Calculated properties

PBEsol predicts that the (110) MgCo5Ga4 surface (P4/mmm) (d_slab = 4.1 Å) has an electron work function of 4.40 eV.

PBEsol predicts that the (11-20) Ir3Zn surface (P-6m2) (d_slab = 5.4 Å) has an electron work function of 4.88 eV.

PBEsol gives the (100) surface of AgCuSn (I4/mmm) (4.1 Å film) an electron work function of 4.34 eV.

MS-PBEl gives the (11-20) SrGa2Si2 surface (P-3m1) (d_slab = 6.3 Å) an electron work function of 3.58 eV.

rVV10 gives a sheet of Hf2TaS4Se2 (C2/m) (N = 3 layers) an electron work function of 5.30 eV.

r2SCAN predicts that the (010) Sc6SiS5 surface (C2/m) (d_slab = 11.0 Å) has an electron work function of 2.89 eV.

PBEsol gives the (0001) surface of MgCu2Zn4 (R-3m) (18.5 Å film) an electron work function of 3.94 eV.

PBEsol predicts that the (101) Mg2Sc2Ir4B surface (I4/mmm) (d_slab = 14.0 Å) has an electron work function of 4.04 eV.